Simulation summary

r2SCAN predicts that orthorhombic CuGe2Te3 [Imm2, No. 44] (remark: without LO-TO splitting) has a highest Γ-point phonon frequency of 167 1/cm.